Calculations on Pd substituting for Cu in NbWMoCu in F-43m (1 in 8) with SevenNet-0 (machine-learned potential) yield a substitutional energy of -0.65 eV.
Calculations on SnInO3 in P-31m, trigonal with AM05 (remark: doubtful: it includes the strain energy of another functional's geometry) yield a formation energy per atom of -1.37 eV atom⁻¹.
With DFT (r2SCAN), we obtain for a neutral vacancy on the vanadium sublattice in Fe3V2Ta in P4/mmm, tetragonal (periodic cell with 24 atoms) a mean outward NN displacement Δr around the defect of -0.007 Å and a largest displacement of a host atom of 0.120 Å.
Calculations on Si substituting for C in Hf3Zr2CN4 in I4mm (1 in 5) with SOGGA11 yield a mean density of states in a window of roughly ±0.4 eV centred on E_F of 0.279 states/eV per atom.